Calculated properties

perovskite-phase SrTiO3 with Ba occupying 6 of the Sr sites in 8 formula units, one quasi-random cell, stress-free, space group Cm, pseudocubic axes a ≤ b ≤ c, single domain at 0 K and fixed strain | LDA (remark: the same calculation in r2SCAN+rVV10 missed its lab check; functionals disagree over twofold along one direction; the cell is polar, so this may be a frozen ferroelectric's response; omits the quantum motion that keeps real SrTiO3 non-polar) | mean static permittivity 150 | static permittivity along a 199 | static permittivity along b 126 | static permittivity along c 126